DFT results

| compound | space group | method | ΔE vs. Pmma order [meV/atom] |
|---|---|---|---|
| PbSnO2 | I-4m2 | PBE+D3(BJ) | -1.640 |